Calculated properties

With r2SCAN on HSE06 geometries, we obtain for Cu on Mg's site in MgO in Fm-3m (charge +1, spin 1, about Oh symmetry, nucleus: Cu with 6 O at 2.03 Å, part of the defect and with the most spin) (remark: not checked against measurements) a nuclear quadrupole coupling constant e²qQ/h of ⁶³Cu of 0.00 MHz. Calculations on the $\mathrm{Cu_{i}}$–$\mathrm{C_{O}}$ complex in α-Al$_{2}$O$_{3}$ in R$\bar{3}$c (charge +1, spin 1, about C1 symmetry, nucleus: Cu with 1 C at 1.89 Å, 5 O at 1.98 to 2.11 Å and 2 Al at 2.21 to 2.27 Å, part of the defect, 1.89 Å from the atom with the most spin) with r2SCAN on HSE06 geometries (remark: not checked against measurements) yield a nuclear quadrupole coupling constant e²qQ/h of ⁶³Cu of -50.3 MHz.